Cu(111) under 3% of biaxial compression by r2SCAN+rVV10 => E$_{d}$ − E$_{F}$ (outermost-layer Cu atoms) -2.75 eV
two layers of pseudomorphic Cu on Ru(0001) by r2SCAN+rVV10 (remark: the added element's arrangement is assumed) => E$_{d}$ − E$_{F}$ (outermost-layer Cu atoms) -2.33 eV